{"formula": "Pb4SnS5", "sg": "R-3m", "case": "(11-20) surface, 8.3 Å film", "xc": "TASK", "electron affinity [eV]": 2.42}
{"formula": "ZrSi₂O₆", "sg": "No. 15", "case": "(001) facet, 5.1 Å thick film", "xc": "r²SCAN+rVV10", "electron affinity [eV]": 3.50}
{"formula": "BaLaNiRuO₆", "sg": "No. 82", "case": "(100) facet, 8.3 Å thick film", "xc": "r²SCAN", "electron affinity [eV]": 4.56}
{"formula": "ordered W₀.₅Mo₀.₅S₀.₅Se₁.₅", "sg": "No. 10", "case": "2D form, 1L", "xc": "rVV10", "remark": "doubtful", "electron affinity [eV]": 3.88}
{"formula": "NaAlP₂Se₆", "case": "2D form", "xc": "HSE06", "electron affinity [eV]": 3.63}
{"formula": "CaSn₂Te₃", "sg": "No. 164", "case": "(112̄0) facet, 4.5 Å thick film", "xc": "LDA", "electron affinity [eV]": 3.54}
{"formula": "LaTlI", "sg": "P-3m1", "case": "sheet, 1 layer", "xc": "r²SCAN+D3(BJ)", "electron affinity [eV]": 3.50}
{"formula": "Mg₂Nb₂O₇", "sg": "No. 12", "case": "(010) facet, 13.1 Å thick film", "xc": "HSE06", "electron affinity [eV]": 2.87}
{"formula": "Ag₃PSe₄", "sg": "No. 31", "case": "(100) facet, 15.7 Å thick film", "xc": "HSE12", "electron affinity [eV]": 3.95}
{"formula": "Ga₂SSeTe", "sg": "No. 9", "case": "(010) facet, 10.3 Å thick film", "xc": "GGA-PBEsol", "electron affinity [eV]": 4.32}
{"formula": "ordered GaTe₀.₃₇₅Se₀.₆₂₅", "case": "2D form", "xc": "mBEEF", "remark": "doubtful", "electron affinity [eV]": 4.13}
{"formula": "Sr₂ZnPAs", "sg": "No. 36", "case": "(100) facet, 4.2 Å thick film", "xc": "GAM", "electron affinity [eV]": 2.66}
{"formula": "Ba₂Cu₂Cd₂S₅", "sg": "No. 12", "case": "(100) facet, 6.6 Å thick film", "xc": "r²SCAN+SOC", "electron affinity [eV]": 2.04}
{"formula": "Cs₂AgNbS₄", "sg": "No. 70", "case": "(010) facet, 10.6 Å thick film", "xc": "HISS+SOC", "electron affinity [eV]": 2.79}
{"formula": "CdTe", "sg": "No. 62", "case": "(110) facet, 7.9 Å thick film", "xc": "sX-LDA", "electron affinity [eV]": 3.91, "experiment": "CdTe (F-43m): electron affinity = 4.5 eV (300 K)"}
{"formula": "Mg₃BN₃", "sg": "No. 123", "case": "(110) facet, 10.9 Å thick film", "xc": "HSE06", "electron affinity [eV]": 2.76}
{"formula": "RbNa2AuO2", "sg": "Pnnm", "case": "(001) surface, 10.1 Å film", "xc": "GGA-PBEsol", "electron affinity [eV]": 2.00}
{"formula": "MgCd3STe3", "sg": "P3m1", "case": "(11-20) surface, 11.1 Å film", "xc": "HSE06", "electron affinity [eV]": 3.47}
{"formula": "ZrSnS₂Se₂", "sg": "No. 12", "case": "2D form, 1L", "xc": "HSE06+D3", "electron affinity [eV]": 6.03}
{"formula": "PtGaS", "sg": "No. 4", "case": "(100) facet, 11.0 Å thick film", "xc": "HSE06", "electron affinity [eV]": 4.87}
{"formula": "ordered Hg₀.₄Zn₀.₆Se₀.₈Te₀.₂", "sg": "No. 160", "case": "(010) facet, 4.2 Å thick film", "xc": "MS-B86bl", "electron affinity [eV]": 3.62}
{"formula": "LaInO₃", "sg": "No. 11", "case": "(010) facet, 8.2 Å thick film", "xc": "GGA-PBEsol", "electron affinity [eV]": 2.77}
{"formula": "Si₂CGe", "sg": "No. 42", "case": "(100) facet, 12.2 Å thick film", "xc": "GGA-PBEsol", "electron affinity [eV]": 4.15}
{"formula": "CaBiO₂I", "sg": "No. 107", "case": "(100) facet, 9.9 Å thick film", "xc": "r²SCAN+D3(BJ)", "electron affinity [eV]": 3.43}
{"formula": "RaBiO2I", "sg": "Cmcm", "case": "(100) surface, 9.2 Å film", "xc": "GGA-PBEsol", "electron affinity [eV]": 3.62}
{"formula": "Sr₃V₂O₈", "sg": "No. 5", "case": "(100) facet, 13.1 Å thick film", "xc": "BLYP", "electron affinity [eV]": 1.98}
{"formula": "Hf3TiS5Se3", "case": "sheet", "xc": "LDA", "electron affinity [eV]": 5.59}
{"formula": "ordered In₀.₄Ga₀.₆As₀.₂Sb₀.₈", "sg": "No. 44", "case": "(010) facet, 6.6 Å thick film", "xc": "r²SCAN", "electron affinity [eV]": 4.58}
{"formula": "SiP", "sg": "No. 160", "case": "2D form, 1L", "xc": "HSE12", "electron affinity [eV]": 4.18}
{"formula": "Ga₅NAs₄", "sg": "No. 44", "case": "(100) facet, 3.8 Å thick film", "xc": "GGA-PBEsol", "electron affinity [eV]": 3.72}
{"formula": "Na₂TiNi₂S₄", "sg": "No. 12", "case": "(010) facet, 5.2 Å thick film", "xc": "HSE06", "remark": "doubtful", "electron affinity [eV]": 3.54}
{"formula": "Sr₂ZnO₃", "sg": "No. 15", "case": "(001) facet, 11.8 Å thick film", "xc": "r²SCAN+D3(BJ)-ATM", "electron affinity [eV]": 1.98}